Calculated properties

crystal  space group  theory  result
Sc2O2(SeO3)  P21/c  r²SCAN  electron effective mass at 7° from the normal to the bc plane 1.2 mₑ; electron effective mass me* at 7° from c 2.5 mₑ; electron effective mass along the b axis 7.0 mₑ
Cs2HgBrCl3  Immm  r2SCAN+rVV10  electron effective mass along the b axis 0.44 mₑ; electron effective mass along a 0.50 mₑ; electron effective mass along c 1.5 mₑ
BiVO4  C2  r²SCAN  electron effective mass me* at 7° to [10−1] 0.94 mₑ; electron effective mass along the b axis 1.8 mₑ; electron effective mass me* at 19° to [101] 2.1 mₑ
TlCO3  R-3  r²SCAN  in-plane (ab) electron effective mass 0.65 mₑ; electron effective mass along c 1.7 mₑ
Ag9BS6  P1  r²SCAN  electron effective mass me* at 14° to [111] 0.15 mₑ; electron effective mass me* at 14° to [01−1] 0.19 mₑ; electron mass 10° off the a-axis 0.21 mₑ
LaScO3  P63/mmc  r²SCAN  in-plane (ab) electron effective mass 0.70 mₑ; electron effective mass along c 31 mₑ
NH4La(C2O4)2  P21/c  r2SCAN+rVV10  electron mass 2° off the a-axis 1.5 mₑ; electron effective mass at 2° from the normal to the ab plane 10 mₑ; electron effective mass along the b axis 30 mₑ
Pb3SnTe4  P4/mmm  r2SCAN+rVV10  in-plane (ab) electron effective mass 0.19 mₑ; electron effective mass along c 0.21 mₑ
LaErS3  P21/m  r²SCAN  electron effective mass along the b axis 0.39 mₑ; electron effective mass me* at 7° from c 0.56 mₑ; electron effective mass at 7° from the normal to the bc plane 0.61 mₑ
Ag3Mg2USe6  C2/m  r²SCAN  electron effective mass at 9° from the normal to the bc plane 1.7 mₑ; electron effective mass along the b axis 3.0 mₑ; electron effective mass me* at 9° from c 3.8 mₑ
C5H8N6OS2  P-1  r2SCAN+rVV10  electron mass 3° off the a-axis 3.3 mₑ; electron effective mass me* at 2° to [01−1] 14 mₑ
Bi(CO3)F  P-62m  r²SCAN  in-plane (ab) electron effective mass 2.2 mₑ; electron effective mass along c 0.47 mₑ
ZnFeSi4O10  P4/ncc  r2SCAN+U  in-plane (ab) electron effective mass 0.84 mₑ; electron effective mass along c 0.90 mₑ
CaLa2ZrO6  R3  r²SCAN  in-plane (ab) electron effective mass 9.2 mₑ; electron effective mass along c 8.0 mₑ
AcSbBr6  C2/m  r2SCAN+rVV10  conduction-band effective mass along the [10−1] axis 0.15 mₑ; electron effective mass along the b axis 6.6 mₑ; conduction-band effective mass along the [101] axis 11 mₑ
Cs4TeS  P4/mmm  r2SCAN+rVV10  in-plane (ab) electron effective mass 0.40 mₑ; electron effective mass along c 0.34 mₑ
CsHgAuS2  Cmme  r2SCAN+rVV10  electron effective mass along the b axis 0.31 mₑ; electron effective mass along a 0.54 mₑ; electron effective mass along c 1.6 mₑ
Hf2ZrSe6  C2/m  r2SCAN+rVV10  electron effective mass along the b axis 0.30 mₑ; electron effective mass at 32° from the normal to the ab plane 0.42 mₑ; electron effective mass me* at 10° to [10−1] 0.86 mₑ
BaCaGe  P4/nmm  r²SCAN  in-plane (ab) electron effective mass 0.13 mₑ; electron effective mass along c 1.5 mₑ
CsKSnF4  I4mm  r2SCAN+rVV10  in-plane (ab) electron effective mass 0.84 mₑ; electron effective mass along c 32 mₑ
Ba6N3I2Cl  P-3m1  r2SCAN+rVV10  in-plane (ab) electron effective mass 0.54 mₑ; electron effective mass along c 1.2 mₑ
CaAl2Cl8  I41/acd  r2SCAN+rVV10  in-plane (ab) electron effective mass 0.48 mₑ; electron effective mass along c 0.51 mₑ
Sr2BiScO6  R-3  r²SCAN  in-plane (ab) electron effective mass 0.64 mₑ; electron effective mass along c 0.70 mₑ
AgZn2AlTe4  I-42m  r2SCAN+rVV10  in-plane (ab) electron effective mass 0.14 mₑ; electron effective mass along c 0.14 mₑ